Simulation summary

DFT-r2SCAN predicts that O11 P2 W2 (Pnma) (evaluated at temperature T = 600 K) has a lattice thermal conductivity along the a axis within a single 100 nm grain of 1.0 W/m-K, an intragrain lattice thermal conductivity along b for a grain size of 100 nm of 2.6 W/m-K and a phonon thermal conductivity in the c direction inside one 100 nm grain of 1.2 W/m-K.
r2SCAN+rVV10 predicts that K2 Mn1 S2 (Ibam) (evaluated at temperature T = 300 K) has a lattice thermal conductivity along the a axis within a single 100 nm grain of 1.4 W/m-K, an intragrain lattice thermal conductivity along b for a grain size of 100 nm of 0.91 W/m-K and a phonon thermal conductivity in the c direction inside one 100 nm grain of 2.4 W/m-K.
r2SCAN+rVV10 gives Au2 F8 Sn1 (P-1) (evaluated at temperature T = 300 K) a lattice thermal conductivity along the a axis within a single 100 nm grain of 1.7 W/m-K, an intragrain lattice thermal conductivity along b for a grain size of 100 nm of 1.2 W/m-K and a phonon thermal conductivity in the c direction inside one 100 nm grain of 1.4 W/m-K.
DFT-r2SCAN gives defect chalcopyrite MnGa2S4 (evaluated at temperature T = 300 K) a lattice thermal conductivity along the a axis within a single 100 nm grain of 4.5 W/m-K, an intragrain lattice thermal conductivity along b for a grain size of 100 nm of 4.5 W/m-K and a phonon thermal conductivity in the c direction inside one 100 nm grain of 6.8 W/m-K.
DFT-r2SCAN predicts that Dy(SeO3)Cl (Pnma) (at 600 K) has a lattice thermal conductivity along the a axis within a single 100 nm grain of 0.59 W/m-K, an intragrain lattice thermal conductivity along b for a grain size of 100 nm of 1.6 W/m-K and a phonon thermal conductivity in the c direction inside one 100 nm grain of 1.0 W/m-K.
r2SCAN+U gives SrCoAs2O7 (P21/c) (at 600 K) a lattice thermal conductivity along the a axis within a single 100 nm grain of 1.4 W/m-K, an intragrain lattice thermal conductivity along b for a grain size of 100 nm of 1.4 W/m-K and a phonon thermal conductivity in the c direction inside one 100 nm grain of 1.3 W/m-K.
r2SCAN+U predicts that Ni1 O6 Si2 Sr1 (C2/c) (evaluated at temperature T = 600 K) has a lattice thermal conductivity along the a axis within a single 100 nm grain of 2.5 W/m-K, an intragrain lattice thermal conductivity along b for a grain size of 100 nm of 2.2 W/m-K and a phonon thermal conductivity in the c direction inside one 100 nm grain of 3.8 W/m-K.
r2SCAN+rVV10 predicts that TlHoTe2 (R-3m) (at 300 K) has a lattice thermal conductivity along the a axis within a single 100 nm grain of 1.1 W/m-K, an intragrain lattice thermal conductivity along b for a grain size of 100 nm of 1.1 W/m-K and a phonon thermal conductivity in the c direction inside one 100 nm grain of 0.78 W/m-K.